DFT results

Compound & Space group & Case & Theory & Remark & Average Fermi velocity [×10⁵ m/s] \\
\hline
LuAlB4 & Pbam & r2SCAN structure, axes c < a < b & r2SCAN meta-GGA & - & 7.94 \\
L12 ScPd3 & Pm-3m & r2SCAN structure & r2SCAN meta-GGA & - & 5.84 \\
L12 ZrPt$_3$ & Pm-3m, cubic & geometry optimized at the r²SCAN level & LAK & - & 7.14 \\
1T-Nb$_2$CS$_2$ & - & geometry optimized at the r²SCAN level & r2SCAN meta-GGA & without dispersion, so weakly bound layers or chains may lie too far apart & 5.94 \\
hexagonal SrHg$_2$ & P6/mmm, hexagonal & geometry optimized at the r²SCAN level & LAK & the lattice has imaginary phonons at 295 K in one or more functionals & 7.12 \\
tetragonal BaMg$_2$Pb$_2$ & P4/nmm, tetragonal & geometry optimized at the r²SCAN level & GGA-PBEsol & - & 10.1 \\
tetragonal ZrGeTe & P4/nmm, tetragonal & geometry optimized at the r²SCAN level & LAK & - & 7.69 \\
perovskite-type ScRh$_3$B & - & geometry optimized at the r²SCAN level & r2SCAN with spin–orbit coupling & - & 3.38 \\